First-principles data

At the PBEsol (partly with r²SCAN force constants) + T-matrix and Boltzmann transport level, Al on In's site in wurtzite InN (P63mc) (neutral, 1e20 defects/cm³) (remark: the same calculation in r2SCAN missed its lab check; the host's gap nearly or wholly closes in this functional) shows a mean phonon-defect scattering rate from the force-constant change alone (0.5 THz) of 0.0075 ns⁻¹, a mean phonon-defect scattering rate from the force-constant change alone (1 THz) of 0.12 ns⁻¹, a mean phonon-defect scattering rate from the force-constant change alone (1.5 THz) of 0.65 ns⁻¹, a mean phonon-defect scattering rate from the force-constant change alone (2 THz) of 2.3 ns⁻¹, a mean phonon-defect scattering rate from the force-constant change alone (3 THz) of 25 ns⁻¹ and a mean phonon-defect scattering rate from the force-constant change alone (4 THz) of 36 ns⁻¹.
According to PBEsol (partly with r²SCAN force constants) + T-matrix and Boltzmann transport, substitutional Si on the Hf site (SiHf) in monoclinic HfO₂ (P2₁/c) (neutral, Si relaxed off the site, 1e20 defects/cm³) (remark: the same calculation in r2SCAN missed its lab check; the host's anharmonic force constants fit less well than usual; rough, as an atom is too loosely held to be harmonic) has a mean phonon-defect scattering rate from the force-constant change alone (1.5 THz) of 20 ns⁻¹, a mean phonon-defect scattering rate from the force-constant change alone (2 THz) of 39 ns⁻¹, a mean phonon-defect scattering rate from the force-constant change alone (3 THz) of 80 ns⁻¹, a mean phonon-defect scattering rate from the force-constant change alone (4 THz) of 91 ns⁻¹, a mean phonon-defect scattering rate from the force-constant change alone (6 THz) of 99 ns⁻¹ and a mean phonon-defect scattering rate from the force-constant change alone (8 THz) of 140 ns⁻¹.